First-principles data

When GaSr<sub>2</sub>SbSe<sub>5</sub> (Cmc2<sub>1</sub>) is calculated with r²SCAN+rVV10, the B/G is 2.05, the longitudinal acoustic velocity is 3.78 km s⁻¹, the shear sound velocity is 2.05 km s⁻¹, the average sound velocity is 2.29 km s⁻¹, the Debye temperature T<sub>D</sub> is 228 K and the minimum lattice thermal conductivity κ<sub>min</sub> is 0.49 W m-1 K-1. When ScMnLi<sub>2</sub>Se<sub>4</sub> (P2/m) is calculated with r²SCAN, the NN Mn–Se separation is 2.59 Å, the NN Sc–Se separation is 2.68 Å and the NN Li–Se separation is 2.71 Å. We ran r²SCAN on Cu<sub>2</sub>SrP<sub>4</sub> (I4/mmm) and found that its maximum ρλ over the transport axes is 50.6 ×10⁻¹⁶ Ω m². When MoGaF<sub>6</sub> (R-3) is calculated with r²SCAN+U, the stiffness coefficient c<sub>11</sub> is 67.6 GPa, the stiffness coefficient c<sub>12</sub> is -7.3 GPa, the stiffness coefficient c<sub>13</sub> is 33.1 GPa, the stiffness coefficient c<sub>33</sub> is 94.6 GPa, the stiffness coefficient c<sub>44</sub> is 58.5 GPa and the stiffness coefficient c<sub>14</sub> is -28.5 GPa. We ran r²SCAN on PbIn<sub>2</sub>La (P4/mmm) and found that its Drude plasma energy ħΩ_p is 6.33 eV, its root-mean-square Fermi velocity is 9.28 ×10⁵ m/s, its interconnect figure of merit ρλ is 12.3 ×10⁻¹⁶ Ω m², its min. plasma freq. is 6.22 eV, its largest principal plasma frequency is 6.55 eV and its ρλ along the most favorable axis is 11.6 ×10⁻¹⁶ Ω m². When AcTlI (R-3m) is calculated with r²SCAN + spin-orbit coupling, the spin-orbit-induced spin splitting in the valence band is 0.00 meV, the valence-band spin-splitting constant is 0.00 eV Å, the magnitude of the conduction-band spin splitting is 0.00 meV and the spin-splitting coefficient α for conduction electrons is 0.00 eV Å. We ran r²SCAN+rVV10 on K<sub>3</sub>RbCs<sub>4</sub>Cl<sub>8</sub> (R-3m) and found that its Cs 5p electron count per atom (filled states) is 6.0, its occupied Cs 5p band center relative to the valence band maximum is -5.90 eV, its Rb 4p electron count per atom (filled states) is 6.0, its occupied Rb 4p band center relative to the valence band maximum is -8.07 eV, its K 3p electron count per atom (filled states) is 6.0 and its occupied K 3p band center relative to the valence band maximum is -10.90 eV. We ran r²SCAN+rVV10 shifted to the HSE06 gap on CdCa<sub>3</sub>Br<sub>8</sub> (R-3m) and found that its long-wavelength refractive index is 1.83, its ε<sub>∞</sub> is 3.36, its index of refraction n for 589 nm light is 1.87, its optical birefringence (λ → ∞) is 0.035, its optical birefringence at 589 nm is 0.038 and its Abbe coefficient is 30.